Simulation summary

Calculations on the band of the symmetric C-H stretch of CH3 bonded to N (4 modes per cell) at the reacting site after the step O-Mo(NMe2)3* → O-MoH(NMe2)2* + MeN=CH2 (earlier: Mo(NMe2)4 binds at O-H and loses NMe2 as HNMe2) on hydroxylated (101) face of α-cristobalite SiO2 with 4.9 OH nm⁻² present as single silanols (cell area 1.6 nm²) with r²SCAN+rVV10 (remark: such values missed their lab check in r2SCAN+rVV10; the product may have lower forms) yield a harmonic wavenumber (intensity-weighted mean) of 2975 cm-1, an anharmonic wavenumber (Morse estimate) of 2844 cm-1 and a harmonic wavenumber with D in place of H of 2136 cm-1.